First-principles data

Calculations on a (010) slab of rubidium beryllium chloride (RbBeCl3) (space group Cmc2_1) (13.7-Å-thick slab) with DFT-LDA (remark: doubtful: it includes the strain energy of another functional's geometry) yield a surface energy σ of 0.2 J/m2.
Calculations on K2NaCuF6 (space group Fm-3m) with PBEsol+U (remark: not the ground state) yield a net magnetic moment μ of 0.2 Bohr magnetons per atom.
Calculations on a film, in (11-20) orientation, of platinum palladium telluride (PtPd2Te6) (~10 Å thick ({10-10} of the parent hexagonal lattice), outermost Te replaced by S) with DFT (PBEsol) yield an average nearest-neighbor distance of 2.548 Å, a thickness between the outermost atoms of 8.234 Å and a substituent–host nearest-neighbor distance in the film of 2.400 Å.
Calculations on Li substituting for Ga (Li_Ga) (site 1 of 3) in Sr2Pd3AuGa4 intermetallic (space group P-4m2) (1 of 16 replaced) with HSE03 yield a DOS within ~0.4 eV of E_F of 0.430 states/eV per atom.
Calculations on a (100) slab of TiV5 intermetallic (space group Cmmm) (8.6-Å-thick slab) with DFT (r2SCAN) yield a surface energy σ of 2.4 J/m2.
With hybrid DFT (HSE06), we obtain for Pb substituting for Li (Pb_Li) in LiBaBO3 (space group P2_1/c) (1 of 4 replaced) a cell length a of 7.619 Å, a cell length b of 7.086 Å, a lattice constant c of 8.227 Å and a volume change per atom of 16.00 %.
Calculations on MgAg3 (space group P63/mmc) with BEEF-vdW yield a DOS within ~0.2 eV of E_F of 0.266 states/eV per atom.
With MGGAC, we obtain for a (11-20) slab of cesium rubidium oxide (CsRbO) (space group R3m) (6.2-Å-thick slab) a calculated minimum direct band gap of 1.169 eV.
With DFT (PBEsol), we obtain for P substituting for S (P_S) in Cu2GeSSe2 (space group Cm) (1 of 6 replaced) a substitutional energy of 0.3 eV.
Calculations on a (100) slab of rubidium platinum arsenide (Rb2PtAs2) (space group Cmcm) (13.2-Å-thick slab) with DFT (r2SCAN) yield a surface energy σ of 0.3 J/m2.
Calculations on a rock-salt neodymium phosphide(001) slab (5.8-Å-thick slab) with HSEsol yield an ionization energy of 3.9 eV.
With rMS-RPBEl, we obtain for a (100) slab of Mg2LaZn2 intermetallic (space group I4/mmm) (6.5-Å-thick slab) (remark: doubtful: it includes the strain energy of another functional's geometry) a surface energy σ of 0.9 J/m2.
Calculations on Li substituting for Si (Li_Si) (next to 4 Hf and 4 Si) in hafnium disilicide (space group C2/c) (1 of 20 replaced) with DFT (r2SCAN) yield a DOS within ~0.4 eV of E_F of 0.212 states/eV per atom.
Calculations on Y3Co intermetallic (space group Pnma) with r2SCAN+rVV10 (remark: doubtful: it includes the strain energy of another functional's geometry) yield an E_form of -0.1 eV per atom.
Calculations on the (11-20) surface of CdZn4Se4Te (space group R3m) (8.2 Å film) with DFT (r2SCAN) yield a calculated electronic band gap of 2.1 eV.
With hybrid DFT (HSE06), we obtain for an Al6PAs5(100) slab (space group C2) (12.0-Å-thick slab) a calculated minimum direct band gap of 1.729 eV.
Calculations on Rb2InBiBr5Cl (space group P1) with DFT (PBEsol) yield a mean atomic volume of 38 Å^3/atom.
Calculations on the (010) surface of MoInO4 (space group Cmmm) (6.8 Å film) with PBEsol+U+SOC yield a net magnetic moment μ of 0.2 Bohr magnetons per atom.
With DFT (PBEsol), we obtain for PtAg3 intermetallic (space group R-3m) a mean atomic volume of 16 Å^3/atom.
With DFT (r2SCAN), we obtain for a (010) slab of Ag2CuAl4 intermetallic (space group Imm2) (9.6-Å-thick slab) an average nearest-neighbor distance of 2.647 Å, an extent of the slab's atomic coordinates along the surface normal of 8.297 Å and a minimum interatomic distance of 2.532 Å.
With DFT (r2SCAN), we obtain for a (100) slab of Mn3Co4Ga intermetallic (space group I4/mmm) (9.9-Å-thick slab) a surface energy σ of 2.2 J/m2.
Calculations on a Sc4GaC2Bi(11-20) slab (space group P-6m2) (8.4-Å-thick slab) with r2SCAN+D3(BJ) yield a DOS within ~0.2 eV of E_F of 0.329 states/eV per atom.
With PET-OMat-S+D3(BJ) (machine-learned potential), we obtain for a manganese carbonate(010) slab (space group P2/c) (14.3-Å-thick slab) (remark: not the ground state) a surface energy σ of 1.0 J/m2.
Calculations on SnNi2SeS2 (space group C2/m) with rev-vdW-DF2 (remark: doubtful: it includes the strain energy of another functional's geometry) yield a ΔE_mix vs. P-3m1 SnNi2Se3 and P-3m1 SnNi2S3 of 3.593 meV atom⁻¹.